Computed values

[r²SCAN with a full core hole] amorphous In-Ga-Zn oxide (In:Ga:Zn = 3:1:2), O atom (of a hydroxyl; neighbours Ga at 1.91 Å (which has 4 O), Zn at 1.92 Å (4 O); H at 0.988 Å; 0.99 Å from the defect) at interstitial H (charge +1; as a hydroxyl; nearest metals Zn at 2.2 Å, Ga at 2.5 Å, Ga at 2.8 Å, Zn at 2.8 Å and In at 3.0 Å), 1 eV broadening, energy scale calibrated to ZnO's measured peak (remark: not checked against measurements; a learned potential made the glass): peak cross-section of the O K-edge absorption (the only peak) = 1.53 Mb
[LAK with a full core hole on r²SCAN geometries] amorphous In-Ga-Zn oxide (In:Ga:Zn = 1:1:4), O atom (neighbours Ga at 1.87 Å (which has 5 O), Zn at 2.00 Å (4 O), Zn at 2.04 Å (5 O), In at 2.32 Å (6 O)), defect-free, quenched sample 1, 1 eV broadening, energy scale calibrated to ZnO's measured peak (remark: not checked against measurements; a learned potential made the glass): peak cross-section of the O K-edge absorption (1st of 4 peaks) = 0.74 Mb, peak cross-section of the O K-edge absorption (2nd of 4 peaks) = 0.95 Mb, peak cross-section of the O K-edge absorption (3rd of 4 peaks) = 0.75 Mb, peak cross-section of the O K-edge absorption (4th of 4 peaks) = 0.47 Mb